Sr2NI [R-3m] by TASK (remark: doubtful) -> hole mass (harmonic mean over directions) 3.616 m_e